Calculated properties

At the ωB97M(2)//PBE0-D3(BJ) level, the gas-phase reaction PbBr2 → PbBr + Br (remark: spin-orbit coupling is treated only roughly) shows a bond dissociation enthalpy at 298 K of 275.1 kJ/mol. According to r2SCAN+rVV10, charge-compensated Co-doped tetragonal HfO₂ (P42/nmc) with Co on 3.12% of cation sites and vacancies on 1.56% of O sites (fully relaxed, single Hf₃₁CoO₆₃ SQS) has an effective coordination number of Co of 4.2, a mean bond length of Co of 2.044 Å, an effective coordination number of Hf of 6.6, a mean bond length of Hf of 2.132 Å, an effective coordination number of O of 3.3 and a mean bond length of O of 2.131 Å.